First-principles data

[PBEsol ΔSCF on r2SCAN+rVV10 geometries] SiO2(101) (α-cristobalite, single SiOH: 4.9 nm⁻²), Al atom (in CH4Al; bonded to H and C, and to 2 O of the surface) of the adsorbed product of the step O-AlMe(OiPr)* → O-AlHMe* + Me2C=O (earlier: AlMe2(OiPr) monomer binds at O-H and loses Me as CH4), adsorbate coverage of 0.61 per nm² (remark: not checked against measurements; the product may have lower forms): relative Al 2p3/2 binding energy (zero at Al bonded to O and 2 C in gas-phase Me2AlOiPr) = -0.16 eV
[PBEsol ΔSCF on r2SCAN+rVV10 geometries] bare RuAl(110) surface, surface Al atom (bonded to 6 Ru and 3 Al, and to Co of the adsorbate; level with the adsorbate-free surface's top heavy atom; one of 2 alike) beside intact adsorbed CoCp2, adsorbate coverage of 1.00 per nm² (remark: its lab check passed, but had no case like this; partly dissociated, with a bond stretched by over 18%; may be in another magnetic state; at best metastable, as a reacted form is lower): EB(Al 2p3/2) − EB(substrate Al 2p3/2) = 0.06 eV
[HSE06 ΔSCF on r2SCAN+rVV10 geometries] pristine (0001) facet of α-phase Al2O3, surface Al atom (bonded to 3 O, and to Cl of the adsorbate; 0.4 Å above the adsorbate-free surface's top heavy atom; Al-O 1.71 to 1.81 Å, Al-adsorbate Cl 2.23 Å) beside intact adsorbed SnCl4, adsorbate coverage of 0.73 per nm² (remark: its lab check passed, but had no case like this; partly dissociated, with a bond stretched by over 18%; at best metastable, as a reacted form is lower): EB(Al 2p3/2) − EB(substrate Al 2p3/2) = 0.21 eV
[PBEsol ΔSCF on r2SCAN+rVV10 geometries] bare AlN(10-10) surface, surface Al atom (bonded to 3 N, and to N of the adsorbate; 0.1 Å above the adsorbate-free surface's top heavy atom) beside intact adsorbed SiH3(NMe2), adsorbate coverage of 1.08 per nm² (remark: its lab check passed, but had no case like this; at best metastable, as a reacted form is lower): EB(Al 2p3/2) − EB(substrate Al 2p3/2) = 0.37 eV
[HSE06 ΔSCF on r2SCAN+rVV10 geometries] Si0.5Ge0.5(100) with all dimers as OH–Si–Ge–H, alternating in orientation along the row, Al atom (in C2H6Al; bonded to 2 C, and to O of the surface) of the adsorbed product of the step O-H* + AlMe3 → O-AlMe2* + CH4, adsorbate coverage of 0.82 per nm² (remark: not checked against measurements; one random arrangement of the alloy; the product may have lower forms): aluminum 2p3/2 core-electron binding energy shift (ΔCEBE) from Al bonded to 3 C in an isolated Al(CH₃)₃ molecule = -0.69 eV
[r2SCAN ΔSCF on r2SCAN+rVV10 geometries] bare Ge(100), with buckled dimers (p(2×2)), Al atom (in C2H6Al; bonded to 2 C, and to 2 Ge of the surface) of the adsorbed product of the step AlMe3 → AlMe2* + Me*, coverage 0.78 per nm² (remark: not checked against measurements; the product may have lower forms): aluminum 2p3/2 core-electron binding energy shift (ΔCEBE) from Al bonded to 3 C in an isolated Al(CH₃)₃ molecule = -2.08 eV, initial-state contribution to the Al 2p3/2 core-level binding-energy shift relative to Al bonded to 3 C in gaseous AlMe3 = 0.71 eV, final-state relaxation contribution to the Al 2p3/2 XPS shift relative to Al bonded to 3 C in the gas-phase AlMe3 molecule = -2.79 eV
[RPBE ΔSCF on r2SCAN+rVV10 geometries] clean (111) surface of platinum, Al atom (in AlCl2; bonded to 2 Cl, and to 2 Pt of the surface) of the adsorbed product of the step AlCl3 → AlCl2* + Cl*, adsorbate coverage of 0.94 per nm² (remark: not checked against measurements; the program warned about the relaxation's electronic state; the product may have lower forms): EB(Al 2p3/2) + Φ(adsorbate-free surface) − EB(Al 2p3/2 of Al bonded to 3 Cl in gas-phase AlCl3) = -3.72 eV
[PBEsol ΔSCF on r2SCAN+rVV10 geometries] bare β-Si3N4(0001), Al atom (bonded to 3 C, and to N of the surface) of intact adsorbed AlEt3, coverage 0.67 per nm² (remark: not checked against measurements; the surface is metastable, as it has a lower form; at best metastable, as a reacted form is lower): Al 2p3/2 core-level shift relative to Al bonded to 3 C in gas-phase AlEt3 = 0.39 eV